SnLa3O (space group Imm2); MACE-MPA-0 (machine-learned potential); bulk modulus: 46 GPa
Cr2La2O3Se2 (space group I4/mmm); PET-OMat-S (machine-learned potential) (remark: not the ground state); bulk modulus: 73 GPa
Ga7P3Bi3Sb (space group R3m); SevenNet-l3i5 (machine-learned potential); bulk modulus: 49 GPa
PdPt2LaSi2 (space group P-3m1); DFT-PBEsol; bulk modulus: 150 GPa
Ir2ZrSc (space group Cmmm); DFT-PBEsol; bulk modulus: 195 GPa
AlAuZr (space group P-6m2); DFT-PBEsol; bulk modulus: 138 GPa
MoW2GeC4 (space group P3m1); DFT-PBEsol; bulk modulus: 229 GPa
Rh2IrTe3S6 (space group C2/m); PET-OMAD-S (machine-learned potential); bulk modulus: 96 GPa
PtK4P2S8 (space group P-1); DFT-PBEsol; bulk modulus: 15 GPa
face-centered cubic gold; DFT (LDA); bulk modulus: 196 GPa; vs observed: bulk modulus = 171 GPa
Ga2Ni2YMg (space group P-3m1); PET-OMat-S (machine-learned potential); bulk modulus: 91 GPa
RbTlGe2Cl6 (space group R3); DFT-HSE06; bulk modulus: 3 GPa